ZnCdHgSe2Te in Cm | Stillinger-Weber (force field) | speed of sound (shear waves, polycrystal) 1.819 km s⁻¹ | Debye characteristic temperature from elastic data 200.4 K